Computed values

| compound | space group | system | functional | remark | result |
|---|---|---|---|---|---|
| monoclinic HfO2 | No. 14 | Pb_{Hf}, total magnetization (μB): 0 for q = 0, 1 for q = -1 | r2SCAN + one-dimensional multiphonon theory with HSE06 coupling | one charge is never the lowest (negative U); the host also self-traps holes; other routes probably dominate; such values missed their lab check badly, and real capture can be far faster | direct NMP hole capture cross section, 300 K, charge state -1 1e-23 cm² |
| zincblende SiGe | - | Y_{Si}, ordered compound, not a random alloy, M_tot(q = 0) = 1 μB, M_tot(q = -1) = 0 μB | r2SCAN + one-dimensional multiphonon theory with HSE06 coupling | from an extrapolated curve; near or past the s-wave limit, so it only shows fast capture; such values missed their lab check badly, and real capture can be far faster | direct NMP hole capture cross section, 300 K, charge state -1 1.5e-13 cm² |
| beta-Si3N4 | - | Re_{Si}, spin state with total moment 0 μB for defect charge -1 and 1 μB for defect charge -2, metastable form of the defect at charge -1 | HSE06 + one-dimensional multiphonon theory | one charge is never the lowest (negative U); from an extrapolated curve; other routes probably dominate; such values missed their lab check badly, and real capture can be far faster | direct NMP hole capture cross section, 300 K, charge state -2 9.7e-21 cm²; direct NMP hole capture cross section, 150 K, charge state -2 4.1e-21 cm²; direct NMP hole capture cross section, 450 K, charge state -2 3.4e-20 cm²; nonradiative hole capture coefficient at 300 K, direct multiphonon emission, for a centre initially in charge state -2 1.1e-13 cm³/s; thermal activation energy of σ_p near 300 K, hole capture by the defect in charge state -2 0.06 eV |
| Ga1 In1 O4 Zn1 | No. 10 | v_{O}–Al_{Ga} complex, ordered cation arrangement, at the O site with 2 Ga and 2 Zn nearest neighbours, mean distance 1.99 Å, net magnetization 1 μB in charge state +1 and 0 μB in charge state 0, metastable structure in charge state +1 | r2SCAN + one-dimensional multiphonon theory with HSE06 coupling | one charge is never the lowest (negative U); the pair isn't bound at some charges; from an extrapolated curve; other routes probably dominate; such values missed their lab check badly, and real capture can be far faster | direct NMP hole capture cross section, 300 K, charge state 0 1.7e-16 cm² |
| 4H-SiC | No. 186 | v_{C}–Mg_{Si} complex, Si_h–C_k site pair, total magnetization 1 μ_B (q = +1) and 0 μ_B (q = 0) | HSE06 + one-dimensional multiphonon theory | near or past the s-wave limit, so it only shows fast capture; such values missed their lab check badly, and real capture can be far faster | direct NMP hole capture cross section, 300 K, charge state 0 3.1e-14 cm²; direct NMP hole capture cross section, 150 K, charge state 0 4.5e-14 cm²; direct NMP hole capture cross section, 450 K, charge state 0 2.4e-14 cm²; nonradiative hole capture coefficient at 300 K, direct multiphonon emission, for a centre initially in charge state 0 2.8e-07 cm³/s; thermal activation energy of σ_p near 300 K, hole capture by the defect in charge state 0 -0.01 eV |
| wurtzite GaN | - | Sb_{Ga}, total magnetization (μB): 1 for q = +1, 0 for q = 0 | r2SCAN + one-dimensional multiphonon theory with HSE06 coupling | one vibration describes it poorly; near or past the s-wave limit, so it only shows fast capture; such values missed their lab check badly, and real capture can be far faster | direct non-radiative multiphonon capture cross-section for electrons at 300 K, defect initially in charge state +1 8.8e-14 cm² |
| w-AlN | - | v_{Al}–Be_{Al} complex, total magnetization (μB): 2 for q = +2, 1 for q = +1 | r2SCAN + one-dimensional multiphonon theory with HSE06 coupling | the same atoms are lower as another defect; such values missed their lab check badly, and real capture can be far faster | direct NMP hole capture cross section, 300 K, charge state +1 1.1e-18 cm² |
| Si-I | - | Co_{i}, total magnetization (μB): 2 for q = +1, 1 for q = 0 | r2SCAN + one-dimensional multiphonon theory with HSE06 coupling | the spin is unsure; such values missed their lab check badly, and real capture can be far faster | direct NMP hole capture cross section, 300 K, charge state 0 1.7e-24 cm² |